Calculated properties

With r2SCAN meta-GGA, we obtain for Cu₂SnS₃ (#43) a band centre from the Fermi level (filled shells, S 3p) of -4.54 eV.
Calculations on LaPtSi (#187) with r2SCAN meta-GGA yield a plasma frequency of 4.41 eV, a rms Fermi velocity of 5.11 ×10⁵ m/s, a resistivity times mean free path of 14.4 ×10⁻¹⁶ Ω m², a lowest plasma frequency of 2.23 eV, a highest plasma frequency of 5.16 eV and a resistivity times mean free path along best axis of 10.9 ×10⁻¹⁶ Ω m².
Calculations on monoclinic L-histidine (C₆H₉N₃O₂) with r²SCAN+rVV10 shifted to the HSE06 gap yield an onset of direct absorption at 1 per μm of 5.67 eV, a theoretical onset above band gap of 0.06 eV, an onset of direct absorption at 10 per μm of 5.76 eV, a direct absorption at 589 nm of 0.00 per μm and an efficiency of an ideal solar cell 0.5 μm thick by direct absorption of 0.0 %.
With r²SCAN+rVV10, we obtain for Y₆P₂Te₃Se (#12) a wavelength (dip in reflectance) of 630 nm and a reflectance (dip in reflectance) of 22 %.
With r2SCAN meta-GGA, we obtain for YAgZn (#12) a shear modulus of 21.8 GPa, a Young's modulus of 59.6 GPa, a Poisson ratio of 0.37, a density of 6.97 g/cm³, a hydrostatic bulk modulus of 75.6 GPa and a universal anisotropy index of 0.80.
Calculations on La₂(SO₄)₃ (#15) with r2SCAN meta-GGA yield a gap slope with pressure of 130 meV/GPa, a theoretical gap slope with log volume of -6.73 eV and a hydrostatic bulk modulus of 51.7 GPa.
Calculations on Ti₆Sn₂As (#189) with r2SCAN meta-GGA yield a states at Fermi level with spin-orbit coupling of 0.55 per eV per atom.
Calculations on CaLa₂VO₆ (#14) with r²SCAN+U yield an electron density of states mass of 1.8 m_e, an effective density of conduction states at 300 K of 6e+19 per cm³, a distance to the next conduction band of its spin of 0.00 eV, a distance to the conduction bottom of the other spin of 0.67 eV, a hole mass of 6.6 m_e and a hole density of states mass of 4.7 m_e.